## wurtzite AlN with Mg on 8.33% of the cation sites and Si on 8.33% of the cation sites, (0001) film at +3% biaxial strain, one quasi-random Al40Mg4Si4N48 cell, lowest unconstrained path found for polarization reversal in 48 formula units
r2SCAN+rVV10 results
remark: not checked against measurements
polarisation switching barrier: 72.6 meV per formula unit